First-principles data

Q: What does LDA give for PdCu$_{2}$O$_{4}$ (space group I4$_{1}$/a, No. 88)?
A: The V/N is 9.8 Å³/atom.

Q: What does PBE give for a sheet of titanium disulfide (TiS$_{2}$)?
A: The mean NN distance is 2.431 angstrom, the thickness between the outermost atoms is 2.839 angstrom, the lattice parameter a is 3.418 angstrom and the average distance from the Ti site to its 6 nearest neighbors is 2.431 angstrom.

Q: What does Tersoff (force field) give for SiGe (space group P6$_{3}$/mmc, No. 194)?
A: The minimum optical phonon frequency ω$_{min}$ at the Γ point (imaginary modes negative) is 76.73 cm⁻¹.

Task: estimate the LDA result for rhombohedral graphite (carbon) (space group R$\bar{3}$m, No. 166) (initialized in the C2/m phase) (remark: doubtful: it includes the strain energy of another functional's geometry).
Answer: energy per atom referenced to the R$\bar{3}$m structure 0.01 meV per atom

Q: What does PBE give for Cd$_{6}$Se$_{5}$Te (space group Cm, No. 8) (remark: doubtful: it includes the strain energy of another functional's geometry)?
A: The formation energy from the elements is -0.59 eV per atom.

Q: What does PBE+U give for As$_{2}$FeGaO$_{6}$ (space group R3, No. 146) (fixed Sb$_{2}$FeGaO$_{6}$ cell)?
A: The magnetization M is 0.50 μB per atom.

Task: estimate the PBE result for a sheet of ZrSe2.
Answer: VBM depth below vacuum 5.63 eV

Q: What does PBEsol give for Ba$_{2}$ZrPbO$_{6}$ (space group Fm$\bar{3}$m, No. 225) ((111) biaxial strain, ε = +1.5%)?
A: The average electron effective mass is 0.37 mₑ.

Task: estimate the LDA result for CoNiIn (space group P3m1, No. 156).
Answer: magnetization M 0.30 μB per atom

Q: What does MACE-MPA-0 (machine-learned potential) give for FeCoB$_{2}$ (space group P2$_{1}$/m, No. 11) (+4.5% [001] uniaxial strain, lateral dimensions fixed)?
A: The ΔE vs. the undeformed cell is 16.11 meV per atom and the uniaxial tensile stress (negative in compression) is 13.94 GPa.

Q: What does PBE+D3(BJ) give for copper scandium oxide (CuScO$_{2}$) (space group P4/mmm, No. 123)?
A: The formation energy from the elements is -1.87 eV per atom.

Q: What does PET-MAD-S 1.6 (machine-learned potential) give for LiZnF$_{3}$ (space group Pm$\bar{3}$m, No. 221)?
A: The formation energy from the elements is -2.28 eV per atom.

Q: What does PBE give for Re$_{3}$C (space group Cmcm, No. 63) (P = 6 GPa)?
A: The lattice parameter a is 2.789 angstrom, the b-axis length is 9.241 angstrom, the c-axis lattice parameter is 7.601 angstrom, the crystallographic density D$_{x}$ is 19.34 g/cm3, the mean NN distance is 2.150 angstrom and the average distance from the C site to its 6 nearest neighbors is 2.151 angstrom.

Task: estimate the PBE result for Mg$_{2}$Zn$_{2}$TeSe$_{3}$ (space group Fmm2, No. 42) ((001) biaxial strain, ε = -1.5%).
Answer: hole effective mass (harmonic mean over directions) 0.357 mₑ, ΔE vs. the undeformed cell 2.199 meV per atom and avg. in-plane stress (+ = tension) -0.861 GPa

Q: What does PBE+D3 give for Ga$_{2}$Al$_{2}$AsSb$_{3}$ (space group Pm, No. 6) (remark: doubtful: it includes the strain energy of another functional's geometry)?
A: The formation energy from the elements is -0.19 eV per atom.

Q: What does rSCAN give for Pb2ZrTiO6 (space group R3m)?
A: The computed lowest direct band-gap energy E$_{dir}$ is 3.126 eV.

Q: What does LDA give for WFe (space group Cmmm)?
A: The magnetization M is 0.00 μB per atom.

Task: estimate the PET-OMat-S (machine-learned potential) result for RhCu$_{2}$Al$_{6}$ (space group C2/m, No. 12).
Answer: minimum optical phonon frequency ω$_{min}$ at the Γ point (imaginary modes negative) -91.00 cm⁻¹

Q: What does LDA give for PtNi$_{5}$ (space group Pmmm, No. 47) (under uniaxial strain of -3% in the [001] direction)?
A: The magnetization M is 0.58 μB per atom.

Q: What does rVV10 give for NaNbS$_{2}$ (space group P6$_{3}$/mmc, No. 194) (remark: without LO-TO splitting)?
A: The highest Γ-point phonon frequency is 395 cm⁻¹.

Q: What does LAK give for SrMgHfTiO6 (space group Pmm2)?
A: The computed lowest direct band-gap energy E$_{dir}$ is 3.472 eV.

Q: What does AM05 give for GeSi$_{2}$ (space group Imm2, No. 44)?
A: The V/N is 21.0 Å³/atom.

Task: estimate the PBE+D3(BJ) result for PbSiAs$_{2}$ (space group R3m, No. 160).
Answer: minimum optical phonon frequency ω$_{min}$ at the Γ point (imaginary modes negative) 29.47 cm⁻¹

Task: estimate the PBEsol result for InGa$_{4}$YN$_{6}$ (space group Cm, No. 8).
Answer: crystallographic density D$_{x}$ 6.052 g/cm3, mean NN distance 1.981 angstrom, lattice parameter a 12.18 angstrom, b-axis length 3.328 angstrom, c-axis lattice parameter 7.892 angstrom and lattice angle β of the conventional cell 103.5 deg